[r²SCAN] Rb2SbOF5 [I4mm]: calculated min. direct gap = 3.99 eV, calculated fundamental gap including spin–orbit effects = 3.99 eV
[HSE06] C8H4F3NO3 [Pnma]: calculated min. direct gap = 3.79 eV, calculated fundamental gap including spin–orbit effects = 3.79 eV
[r²SCAN] Ba2Co3N2 [Cmce]: calculated min. direct gap = 0.26 eV
[HSE06] Ba3Mg2As4 [C2/m]: calculated min. direct gap = 0.24 eV, calculated fundamental gap including spin–orbit effects = 0.13 eV, calculated smallest direct gap including spin–orbit coupling (SOC) = 0.23 eV
[HSE06] Cs2Li2NpS4 [C2/m]: calculated min. direct gap = 2.77 eV
[HSE06] LiGaSi2O6 [C2/c]: calculated min. direct gap = 6.67 eV, calculated fundamental gap including spin–orbit effects = 6.53 eV
[HSE06] C12H13NO3 [P2_1]: calculated min. direct gap = 4.81 eV, calculated fundamental gap including spin–orbit effects = 4.80 eV
[HSE06] Na3AcNp2Te6 [C2/m]: calculated min. direct gap = 1.92 eV